The neutral Ni vacancy (V_Ni) (site 3 of 4) in AgNi8Y3 in Cm (36-atom simulation cell) was studied in DFT (PBEsol) (remark: doubtful: it relaxed to a cell whose proportions differ from the given one's by over 8%), where its density of states within about 0.4 eV of the Fermi energy equals 0.838 states/eV per atom. Within r²SCAN+rVV10, a Fe substitutional on Mo (Fe_Mo) in Mo2Ta in I4/mmm (substituted fraction x = 1/18) is found to have a density of states within about 0.4 eV of the Fermi energy of 0.498 states/eV per atom, a DOS spin polarization near EF of 12.30 %, a total spin moment ms of the cell of 1.382 Bohr magnetons and a largest local spin magnetic moment μ_spin of 2.401 Bohr magnetons. Within rVV10, Pt3SnSSe7 in P3m1 is found to have a density of states within about 0.4 eV of the Fermi energy of 0.237 states/eV per atom. Within vdW-DF, S substituting for F (site 2 of 3) in Ba2F5 in Ibam (1 in 20) (remark: doubtful: the average over energy may be far from the value at the Fermi level itself, and can even change the other way) is found to have a density of states within about 0.4 eV of the Fermi energy of 0.254 states/eV per atom. Within hybrid DFT (HSE06), a neutral native La interstitial (La_i) in IrLa6Te2 in P31m (27-atom simulation cell) is found to have a density of states within about 0.4 eV of the Fermi energy of 0.742 states/eV per atom. La2RuSi in R3m was studied in DFT (PBEsol) (remark: doubtful: the average over energy may be far from the value at the Fermi level itself, and can even change the other way), where its density of states within about 0.4 eV of the Fermi energy equals 1.085 states/eV per atom. Within MS0, Fe4MoHf in F-43m (remark: doubtful) is found to have a density of states within about 0.4 eV of the Fermi energy of 0.914 states/eV per atom, a DOS spin polarization near EF of -2.91 % and a largest local spin magnetic moment μ_spin of 1.716 Bohr magnetons. Within rev-vdW-DF2, a Sb substitutional on Si (Sb_Si) (site 3 of 3) in Ta3Ti3Si4 in C2 (substituted fraction x = 1/12) is found to have a density of states within about 0.4 eV of the Fermi energy of 0.391 states/eV per atom. An Al substitutional on Ga (Al_Ga) (site 1 of 2) in Ga4Ti8CN3 in P-3m1 (25% Al-doped) was studied in hybrid DFT (HSE06), where its density of states within about 0.4 eV of the Fermi energy equals 0.294 states/eV per atom. A neutral C vacancy in Ni6In2C in Fm-3m (36-atom cell) was studied in r²SCAN+rVV10, where its density of states within about 0.4 eV of the Fermi energy equals 0.476 states/eV per atom. Within DFT (PBEsol), Ti8C3P2N3 in P-3m1 is found to have a density of states within about 0.4 eV of the Fermi energy of 0.340 states/eV per atom, a GH of 161.0 GPa, a Hill Young's modulus EH of 394.6 GPa, a c11 of 414.4 GPa, a c12 of 132.6 GPa and a c13 of 156.3 GPa. Within DFT (PBEsol), a Cd substitutional on In (Cd_In) in InPt6W in P4/mmm (substituted fraction x = 1/4) is found to have a density of states within about 0.4 eV of the Fermi energy of 0.614 states/eV per atom. Within AM05, Al2Pd4Mg3 in P-3m1 is found to have a density of states within about 0.4 eV of the Fermi energy of 0.378 states/eV per atom. body-centered cubic vanadium was studied in MS-B86bl, where its density of states within about 0.4 eV of the Fermi energy equals 1.635 states/eV per atom. A Si substitutional on Ga (Si_Ga) in GaY3N in R-3m (substituted fraction x = 1/7) was studied in DFT-LDA, where its density of states within about 0.4 eV of the Fermi energy equals 0.389 states/eV per atom. Within DFT (PBEsol), an Au substitutional on Ti (Au_Ti) in D022 titanium trialuminide (substituted fraction x = 1/9) is found to have a density of states within about 0.4 eV of the Fermi energy of 0.451 states/eV per atom. CoCuIn2 in P6/mmm was studied in DFT (r2SCAN), where its density of states within about 0.4 eV of the Fermi energy equals 0.360 states/eV per atom, its DOS spin polarization near EF equals -25.31 % and its largest local spin magnetic moment μ_spin equals 1.646 Bohr magnetons. Within DFT (r2SCAN), Y2SiS in I41/amd is found to have a density of states within about 0.4 eV of the Fermi energy of 0.215 states/eV per atom. Within LAK, full-Heusler GaMnCo2 is found to have a density of states within about 0.4 eV of the Fermi energy of 0.853 states/eV per atom, a DOS spin polarization near EF of -51.68 % and a largest local spin magnetic moment μ_spin of 3.380 Bohr magnetons. When it is measured, the ordered moment is 3 μB (L21, for Mn). In4Ca3Ge2 in P31m was studied in DFT (r2SCAN), where its density of states within about 0.4 eV of the Fermi energy equals 0.343 states/eV per atom. A Ni substitutional on Si (Ni_Si) in D03 triiron silicide (substituted fraction x = 1/8) was studied in hybrid DFT (HSE06) (remark: doubtful: the run may have ended in a false, metastable or unconverged electronic or spin state), where its density of states within about 0.4 eV of the Fermi energy equals 0.457 states/eV per atom, its DOS spin polarization near EF equals -51.73 %, its total spin moment ms of the cell equals 64.52 Bohr magnetons and its largest local spin magnetic moment μ_spin equals 2.914 Bohr magnetons. Within r²SCAN+D3(BJ)-ATM, MgIrRhAl in F-43m is found to have a density of states within about 0.4 eV of the Fermi energy of 0.285 states/eV per atom. A Hg substitutional on Au (Hg_Au) in Zn2AuMg5 in I4/mcm (25% Hg-doped) was studied in vdW-DF3-opt1, where its density of states within about 0.4 eV of the Fermi energy equals 0.326 states/eV per atom. Within DFT (PBEsol), a neutral Rh-on-Mo antisite in MgMoRh2 in P4/mmm (32-atom cell) is found to have a density of states within about 0.4 eV of the Fermi energy of 0.648 states/eV per atom. Within DFT (PBEsol), CuIr4Ba2Sb3 in P-4m2 is found to have a density of states within about 0.4 eV of the Fermi energy of 0.589 states/eV per atom. Within hybrid DFT (HSE06), a neutral H interstitial in O3-NaTiS2 in R-3m (28-atom cell) is found to have a density of states within about 0.4 eV of the Fermi energy of 0.312 states/eV per atom. Si substituting for Ge in TiCu2Ge in P4/mmm (25% Si) was studied in optB86b-vdW, where its density of states within about 0.4 eV of the Fermi energy equals 0.577 states/eV per atom. fcc plutonium dihydride was studied in DFT (PBEsol) (remark: not the ground state), where its density of states within about 0.4 eV of the Fermi energy equals 1.730 states/eV per atom, its DOS spin polarization near EF equals 84.71 % and its largest local spin magnetic moment μ_spin equals 4.322 Bohr magnetons. Mn2FeInN in P4/mmm was studied in hybrid DFT (HSE06), where its density of states within about 0.4 eV of the Fermi energy equals 0.293 states/eV per atom, its DOS spin polarization near EF equals -15.25 % and its largest local spin magnetic moment μ_spin equals 3.639 Bohr magnetons. A Co substitutional on Rh (Co_Rh) in Zn2RhBa in R3m (substituted fraction x = 1/8) was studied in DFT (r2SCAN), where its density of states within about 0.4 eV of the Fermi energy equals 0.524 states/eV per atom. Within DFT (PBEsol), Ag2Cu3Ni6Ir in Immm is found to have a density of states within about 0.4 eV of the Fermi energy of 1.311 states/eV per atom, a DOS spin polarization near EF of -21.03 %, a largest local spin magnetic moment μ_spin of 0.319 Bohr magnetons and an energy of mixing ΔE_mix (reference states: IrNi6Cu5 and IrNi6Ag5, both in space group Immm) of 51.59 meV per atom. Co substituting for Pt (14-fold site) in CaSc2Pt3 in P4/mmm (1 in 12) was studied in WC, where its density of states within about 0.4 eV of the Fermi energy equals 0.531 states/eV per atom.